First-principles data

We ran LDA on B82-Zr<sub>2</sub>Al and found that its formation energy is -0.39 eV per atom.
When SrPbH<sub>2</sub>O<sub>2</sub>ClBr (P3m1) ((2,2) superlattice) is calculated with LDA, the formation energy is -1.92 eV per atom.
We ran LDA on L12 MnNi<sub>3</sub> (Pm-3m) and found that its formation energy is -0.03 eV per atom.
We ran r2SCAN on PdAuIn<sub>3</sub> (P2/m) ((1,1) superlattice) and found that its formation energy is -0.37 eV per atom.